Calculated properties

GaTc2Mo (Fm-3m) by DFT-PBEsol -> magnetization M 0.00 μ_B/atom
CsWOF6 (Cm) by r2SCAN+rVV10 -> magnetization M 0.00 μ_B/atom
Zr5C4N (R-3m) by DFT-r2SCAN -> magnetization M 0.00 μ_B/atom
TaAlNa2O5 (Cc) by DFT-r2SCAN -> magnetization M 0.00 μ_B/atom